First-principles data

Crystal  Symmetry  Theory  Density of electronic states at ε$_{F}$ [per eV per atom]
Y$_{2}$Co$_{2}$SiC  #71  r2SCAN  0.18
Zr$_{3}$Rh$_{2}$PdZnIn$_{2}$  #38  r2SCAN  0.65
BaYbCdP2  Cmc21  r2SCAN+rVV10  0.20
Sc$_{3}$Ru$_{3}$Ga$_{2}$B  #189  r2SCAN  0.38
CsK$_{3}$Na$_{8}$  #156  r2SCAN  0.56
Ba$_{3}$Ge$_{2}$Bi  #26  r2SCAN  0.46
Ca$_{2}$PdPt$_{2}$  #71  r2SCAN  0.36
Na$_{3}$Pt$_{10}$Si$_{5}$  #155  r2SCAN  0.35
ZrNiPt2  I4/mmm  r2SCAN  0.45
CaMg2Pt  Pnma  r2SCAN  0.52
SrPd$_{2}$In$_{2}$  #12  r2SCAN  0.46
ThIr$_{2}$Ge$_{2}$  #129  r2SCAN  0.55